1. GaMe3 adsorbed on hydroxylated MgO(111), with 13.1 bridging OH per nm², coverage 1.09 per nm², intact: HSE06-D3//r²SCAN+rVV10 (remark: not checked against measurements) adsorption energy (negative if bound) -1.25 eV
2. α-Al2O3 in R-3c, La on Al's site next to interstitial O, charge +2, spin 1, about C1 symmetry, nucleus: O with 4 Al at 1.86 to 2.02 Å, 4.81 Å from the atom with the most spin: DD-PBE0 on HSE06 geometries isotropic ¹⁷O hyperfine coupling a -10.5 MHz, axial ¹⁷O hyperfine coupling b (A∥ = a + 2b) -7.49 MHz, quadrupole coupling eQVzz/h of ¹⁷O 1.93 MHz, net spin on the atom (in its Voronoi cell) 0.082 electrons